the reaction Pt(CH3C(O)CHC(CH2)O)* → Pt* + CH3C(O)CHC(CH2)O* on Si-terminated PtSi(011) (axes b < a < c) by rev-vdW-DF2 -> d(Pt–O) at the transition state for the bond being cleaved 2.52 Å, magnitude of the TS imaginary frequency with the slab atoms held fixed 89 cm⁻¹, Bader charge on the adsorbate in the transition state (net) -2.17 e, ZPE correction to Ea,fwd -0.01 eV